{"compound": "CdTe", "space_group": "#216", "system": "tensile loading in the [100] direction, uniaxial stress state", "method": "DFT (r2SCAN)", "remark": "past the first instability in r2SCAN", "shortest Cd-Te distance (among the unstrained crystal's neighbours, at the highest stress) [Å]": 3.12, "longest Cd-Te distance (among the unstrained crystal's neighbours, at the highest stress) [Å]": 3.12}